Simulation summary

LAK gives Hf4CN2 [I4/mmm] a density of states within about 0.2 eV of the Fermi energy of 0.417 states/eV per atom.
PBE predicts that La2YTaO7 [Cmmm] has a harmonic average of the effective mass of holes over crystal directions of 1.912 m_0.
LDA predicts that BiNbO4 [Cmmm] has a harmonic average of the effective mass of holes over crystal directions of 0.359 m_0.
HSE06 gives LuYSc2O6 [P4/mmm] a theoretical bandgap of 3.86 eV.
PET-OMat-S (machine-learned potential) predicts that a nanosheet of Zn2In2S5 (in-plane strain: +2%, biaxial) has an elastic strain energy of 5.658 meV per atom and a mean normal membrane stress (tension positive) of 2.992 N/m.
RPBE+D3 predicts that Mg2GeSiO6 [Cc] has a me* of 0.44 m_0.
PBE predicts that Co2Ni2Cu [R3m] has a density of states within about 0.2 eV of the Fermi energy of 1.018 states/eV per atom, a spin polarization near the Fermi level of -67.67 % and a highest spin magnetic moment among all atomic sites of 1.642 μ_B.
PBE gives Na3BiSbCl9 [P3m1] an atomic volume of 35.9 Å^3/atom.